{"compound": "adsorbed CoF on Co/Si-terminated CoSi2(110)", "method": "rev-vdW-DF2", "remark": "some starts fell apart, so it may be short-lived", "net QTAIM charge on the adsorbate [e]": -0.14, "adsorption-induced work function shift Δφ for a surface area of 1.21 nm² per adsorbate [eV]": 0.55, "highest adsorbate normal-mode frequency (harmonic approximation) [cm^-1]": 605}
{"compound": "cyclo[C(CH2C)CHCHCHCH](ads) on Ir(100)", "method": "rev-vdW-DF2", "net QTAIM charge on the adsorbate [e]": -0.34, "adsorption-induced work function shift Δφ for a surface area of 1.19 nm² per adsorbate [eV]": -1.15, "highest adsorbate normal-mode frequency (harmonic approximation) [cm^-1]": 3062}
{"compound": "cyclo[CH2CH2CH2CH2CH2CH] adsorbed on Rh(100)", "method": "rev-vdW-DF2", "net QTAIM charge on the adsorbate [e]": -0.05, "adsorption-induced work function shift Δφ for a surface area of 1.16 nm² per adsorbate [eV]": -0.75, "highest adsorbate normal-mode frequency (harmonic approximation) [cm^-1]": 2969}
{"compound": "HI adsorbed on Mo(110) precovered with 1.1 PhMe per nm²", "system": "1.75 nm² cell", "method": "rev-vdW-DF2", "net QTAIM charge on the adsorbate [e]": -0.20, "ΔWF on adsorption [eV]": -0.12, "highest adsorbate normal-mode frequency (harmonic approximation) [cm^-1]": 1332}